DFT results

r2SCAN + spin-orbit coupling predicts that electron carriers in AlInS3 (Cmc21, no. 36) has a Seebeck coefficient at 300 K (doping 1e+18 per cm³) of -486 μV/K, a Seebeck coefficient at 300 K (doping 1e+19 per cm³) of -291 μV/K, a Seebeck coefficient at 300 K (doping 1e+20 per cm³) of -122 μV/K and a Seebeck coefficient at 300 K (doping 1e+21 per cm³) of -39 μV/K.

HSE06 + spin-orbit coupling predicts that p-type carriers in ZrZnBi2O6 (R3, no. 146) has a Seebeck coefficient at 300 K (doping 1e+18 per cm³) of 775 μV/K, a Seebeck coefficient at 300 K (doping 1e+19 per cm³) of 577 μV/K, a Seebeck coefficient at 300 K (doping 1e+20 per cm³) of 379 μV/K and a Seebeck coefficient at 300 K (doping 1e+21 per cm³) of 186 μV/K.

r2SCAN + spin-orbit coupling predicts that holes in Sr3SeS2 (P-3m1) has a Seebeck coefficient at 300 K (doping 1e+18 per cm³) of 484 μV/K, a Seebeck coefficient at 300 K (doping 1e+19 per cm³) of 293 μV/K, a Seebeck coefficient at 300 K (doping 1e+20 per cm³) of 141 μV/K and a Seebeck coefficient at 300 K (doping 1e+21 per cm³) of 44 μV/K.

r2SCAN + spin-orbit coupling gives holes in Mg2SnS4 (Pnma) a Seebeck coefficient at 300 K (doping 1e+18 per cm³) of 641 μV/K, a Seebeck coefficient at 300 K (doping 1e+19 per cm³) of 444 μV/K, a Seebeck coefficient at 300 K (doping 1e+20 per cm³) of 257 μV/K and a Seebeck coefficient at 300 K (doping 1e+21 per cm³) of 93 μV/K.

HSE06 + spin-orbit coupling predicts that p-type carriers in Al4La2O9 (Pbam, no. 55) (remark: The holes are so heavy that they may hop rather than move in bands, which the calculation assumes) has a Seebeck coefficient at 300 K (doping 1e+18 per cm³) of 762 μV/K, a Seebeck coefficient at 300 K (doping 1e+19 per cm³) of 563 μV/K, a Seebeck coefficient at 300 K (doping 1e+20 per cm³) of 366 μV/K and a Seebeck coefficient at 300 K (doping 1e+21 per cm³) of 174 μV/K.

r2SCAN + spin-orbit coupling predicts that electron carriers in Rb2C2O4 (Pbam, no. 55) has a Seebeck coefficient at 300 K (doping 1e+18 per cm³) of -554 μV/K, a Seebeck coefficient at 300 K (doping 1e+19 per cm³) of -357 μV/K, a Seebeck coefficient at 300 K (doping 1e+20 per cm³) of -172 μV/K and a Seebeck coefficient at 300 K (doping 1e+21 per cm³) of -56 μV/K.

r2SCAN + spin-orbit coupling gives holes in CdZnSe2 (I-42d) a Seebeck coefficient at 300 K (doping 1e+18 per cm³) of 502 μV/K, a Seebeck coefficient at 300 K (doping 1e+19 per cm³) of 308 μV/K, a Seebeck coefficient at 300 K (doping 1e+20 per cm³) of 136 μV/K and a Seebeck coefficient at 300 K (doping 1e+21 per cm³) of 47 μV/K.

r2SCAN + spin-orbit coupling predicts that p-type carriers in Al2GaAs3 (Cc, no. 9) has a Seebeck coefficient at 300 K (doping 1e+18 per cm³) of 478 μV/K, a Seebeck coefficient at 300 K (doping 1e+19 per cm³) of 285 μV/K, a Seebeck coefficient at 300 K (doping 1e+20 per cm³) of 126 μV/K and a Seebeck coefficient at 300 K (doping 1e+21 per cm³) of 47 μV/K.